[ωB97M-V//ωB97X-D3(BJ)] the gas-phase dissociation Ge(OH)(dmamp) → Ge(OH) + dmamp, dmamp: 1-dimethylamino-2-methyl-2-propoxo (remark: not checked against measurements): bond strength (BDE, 0 K) = 4.49 eV
[ωB97M-V//r²SCAN+rVV10] Si(OEt)4 adsorbed on Si(100)-(2×1), with one NH2 and one H on each dimer, and every NH2 on the same side of the row, 0.85 intact molecules per nm² (remark: not checked against measurements): adsorption energy, defined as E(adsorbate/surface) − E(surface) − E(free adsorbate) = -0.83 eV
[r²SCAN] ZrO2:(Y,Nb) in the polar Pca2₁ phase, on 3.12% and 3.12% of cation sites respectively, 0 GPa, Zr30YNbO64 quasirandom supercell, single configuration (remark: not checked against measurements): one third of the trace of the optical dielectric tensor = 5.05
[r²SCAN] o-HfO2 [No. 29], hydrogen at an interstitial site adjacent to a carbon atom occupying an oxygen lattice site (H_i–C_O), charge -1, at a 4-fold site of O, C1 symmetry, local vibrational mode: the highest of 3, mainly a stretch of C-H: harmonic frequency = 2983 cm^-1, wavenumber ν̃ in the harmonic approximation for ²H on the defect's H site = 2193 cm^-1, harmonic vibrational wavenumber after ¹²C → ¹³C isotopic substitution of the defect's C = 2975 cm^-1
[HSE06] zinc-blende GaAs [F-43m], Nb on Ga's site: photoluminescence linewidth at room temperature for recombination of a conduction-band electron with the defect in charge state +1 = 0.20 eV
[LAK on r²SCAN geometries] In-Ga-Zn oxide (amorphous, 5:1:6 metal atomic ratio), O atom (bonded to 1 Ga and 3 Zn; 3.48 Å from the defect) at interstitial H (charge +1; as a hydroxyl; nearest metals Zn at 2.3 Å, Zn at 2.5 Å, In at 2.5 Å, In at 2.7 Å and In at 2.9 Å) (remark: such values missed their lab check; a learned potential made the glass): ¹⁷O QCC (C_Q) = -3.10 MHz
[r²SCAN] low-density non-crystalline InGaZnO4 (mass density 5.53 g/cm³), O atom (bonded to 1 Ga and 2 Zn; 3.45 Å from the defect) at an O vacancy (charge +2; the missing O was bonded to 1 Ga and 2 Zn; nearest metals Zn at 2.3 Å, Ga at 2.3 Å, Ga at 3.0 Å, Zn at 3.2 Å and Ga at 3.8 Å) (remark: not checked against measurements; a learned potential made the glass; includes a lasting rearrangement of the glass; without the cell's charged background, about 0.2 eV higher per unit of positive charge; with the core hole its sign may differ): O 1s BE shift (initial state only) vs. mean O BE of the defect-free film = -0.01 eV, O 1s binding energy shift without final-state effects, relative to the same atom in the absence of the defect = 0.01 eV
[ωB97M-V/SMD//B3LYP-D4 with no outer waters] [MoF(OH)(H2O)4]⁺(aq), quartet state, octahedral geometry: highest occupied orbital eigenvalue εH = -8.112 eV, lowest unoccupied molecular orbital (LUMO) energy (state may be diffuse) = 0.403 eV, ΔG_solv (implicit solvent) = -458.8 kJ/mol, electric dipole moment with respect to the center of mass = 18.08 D
[LAK on r²SCAN geometries] In-Zn-O in the amorphous phase (In:Zn at. ratio 1:3), O atom (bonded to 1 In and 3 Zn; 3.94 Å from the defect) at interstitial H (charge +1; as a hydroxyl; nearest metals Zn at 2.3 Å, Zn at 2.4 Å, Zn at 2.4 Å, Zn at 2.6 Å and Zn at 2.6 Å) (remark: such values missed their lab check; a learned potential made the glass): ¹⁷O QCC (C_Q) = -2.80 MHz
[transition-state theory on HSE06-D3(BJ)//r²SCAN+rVV10] a-Si3N4 slab terminated by NH2 (4.3 nm⁻²) and NH (4.3 nm⁻²), reaction N-H* + HfCl4 → N-HfCl3* + HCl at a full inhibitor layer of pivalic acid (bound by tBuCOOH + NH2* → C5H9O2* + NH3; 3.4 per nm²), 1.16 nm² supercell, gas pressure 10 Pa (remark: not checked against measurements; from a constrained structure, not a true saddle; its edge-sharing tetrahedra may be unusually reactive; one patch of a glass that a learned potential made; the final products' energy is unknown; the slab has a lower form; with estimated vibrations): log10(r_net / s⁻¹) per site at 150 °C, competing reactions neglected = -38.0, log10(r_net / s⁻¹) per site at 250 °C, competing reactions neglected = -31.1, log10(r_net / s⁻¹) per site at 350 °C, competing reactions neglected = -26.3
[harmonic free energies on RPBE//rev-vdW-DF2] an adlayer of NH3 on Si-terminated HfSi(210) (axes b < c < a), 1.07 nm² cell (remark: not checked against measurements; rough, and ignores reactions): equilibrium coverage at 200 °C and 10 Pa NH3 = 0.0 per nm², equilibrium coverage at 300 °C and 10 Pa NH3 = 0.0 per nm², equilibrium coverage at 400 °C and 10 Pa NH3 = 0.0 per nm²
[HSE06 on r²SCAN geometries] In-Ga-Zn oxide (amorphous, 3:1:1 metal atomic ratio), O atom (bonded to 4 In; 3.68 Å from the defect) at an O vacancy (charge +2; the missing O was bonded to 2 In and 2 Zn; nearest metals Zn at 2.2 Å, In at 2.4 Å, In at 2.5 Å, Zn at 2.7 Å and Ga at 3.4 Å) (remark: such values missed their lab check; a learned potential made the glass): ¹⁷O QCC (C_Q) = -1.84 MHz
[ωB97M-V//ωB97X-D3(BJ)] gas-phase dissociative electron attachment e⁻ + TaCl4(NHMe) → TaCl3(NHMe)⁻ + Cl (remark: not checked against measurements; a ground state's spin is unsure; spin-contaminated): thermochemical threshold at 0 K = 2.44 eV
[r²SCAN] Si3Ge (P-4m2) with C on 2.08% of the Ge sites (2.5×10²⁰ cm⁻³), ordered alloy, periodic array of neutral dopants, at the undoped r2SCAN lattice, no spin-orbit coupling (remark: not checked against measurements): energy of the conduction valley at 0.33 of the way from Γ to Z relative to the band edge (undoped host) = 0.189 eV, change on doping in the energy of the conduction valley at 0.33 of the way from Γ to Z relative to the band edge = -0.019 eV
[rev-vdW-DF2] hydroxylated α-Al2O3(0001) (15.3 bridging OH/nm²), ordered monolayer of the aminosilane C8H21NSi (O-H* + R-SiMe2(NMe2) → O-SiMe2R* + HNMe2, R = butyl), molecular coverage 2.04 nm⁻², 2 per periodic cell (remark: this kind of calculation missed its lab check; such changes were mostly too negative): work function shift ΔΦ on coating (vacuum-level step, excluding band bending) = 0.33 eV
[PBE0-D3(BJ)//ωB97X-D3(BJ)] gaseous SiCl3(dmae), name: trichloro(2-dimethylaminoethoxy)silane (remark: not checked against measurements): vertical IE = 8.51 eV, adiabatic ionization energy (AIE) = 7.57 eV, adiabatic EA = 0.39 eV, anion VDE = 2.32 eV
[r²SCAN+rVV10] clean (111) surface of rhodium, C atom (in CH3; bonded to 3 H, and to 3 Rh of the surface) of reacted ZnMe2 (split into CH3Zn (on Rh) and CH3 (on Rh)), 1.01 nm⁻² coverage (remark: other products may be lower): C-H bond distance = 1.12 Å, shortest adsorbate–surface C–Rh distance = 2.23 Å, longest adsorbate–surface C–Rh bond = 2.25 Å, Δz above the uppermost heavy atom of the adsorbate-free surface = 1.7 Å
[r²SCAN+rVV10] bare tungsten(110), reaction [C5H4N]* + Mo(NtBu)2(NMe2)2 → NMe2* + [C5H4N]Mo(NtBu)2(NMe2)* (Mo(NtBu)2(NMe2)2 = bis(tert-butylimido)bis(dimethylamido)molybdenum) at a full inhibitor layer of pyridine (bound by pyridine → C5H4N* + ½ H2; 4.7 per nm²), less one molecule per cell,, 1.48 nm² supercell: qB(reacting W, TS) from Bader charge analysis = 0.12 e, qB(reacting Mo, TS) from Bader charge analysis = 2.25 e
[r²SCAN] F-43m InP host with oxygen incorporated at 3.12% of the phosphorus lattice positions (6.1×10²⁰ cm⁻³), periodically arranged neutral dopants, cell fixed to the undoped r2SCAN+rVV10 one (remark: not checked against measurements): mean linear strain ε_lin if the fixed-cell constraint were released = -0.366 %, dopant-induced linear strain normalized to dopant density = -5.98 Å³, computed band gap change due to dopant-induced lattice strain alone = 0.064 eV
[scalar-relativistic CCSD(T)] an isolated pair of neutral O and Ne atoms, lowest electronic state found, head-on collision, by centre-of-mass energy (remark: not checked against measurements): turning-point distance for a collision energy of 1000 eV = 0.2803 Å, turning-point distance for a collision energy of 3000 eV = 0.1554 Å
[HSE06] quartz (O2Si) [No. 154], magnesium atom occupying a silicon lattice site adjacent to a fluorine atom occupying an oxygen lattice site (Mg_Si–F_O), charge 0, spin 1/2, about C1 symmetry, nucleus: O with 1 Si at 1.57 Å and 1 Mg at 1.82 Å, 2.97 Å from the atom with the most spin (remark: HSE06, which gave the structure, may spread the hole too far): atomic p spin population ρp (PAW sphere) = 0.029 electrons
[rev-vdW-DF2] an adlayer of OH on Al-terminated γ-TiAl(110), 1.37 nm² cell (remark: the surface itself rearranges; lies above a mixture of thinner and denser layers in rev-vdW-DF2): work function of the adsorbate-covered surface at 4.4 per nm² = 3.23 eV, mean atoms-in-molecules (Bader) net charge per adsorbate at 4.4 per square nanometre = -0.93 e, work function of the adsorbate-covered surface at 6.6 per nm² = 3.10 eV, mean atoms-in-molecules (Bader) net charge per adsorbate at 6.6 per square nanometre = -0.89 e
[B2GP-PLYP-D3(BJ)//ωB97X-D3(BJ)] the gas-phase dissociative electron attachment e⁻ + RuOBr2 → RuOBr + Br⁻ (remark: not checked against measurements; a ground state's spin is unsure): thermochemical threshold at 0 K = 0.08 eV
[ωB97M-V//ωB97X-D3(BJ)] gas-phase dissociation TaF4(NHtBu) → TaF3(NHtBu) + F (remark: not checked against measurements): bond strength (BDE, 0 K) = 6.14 eV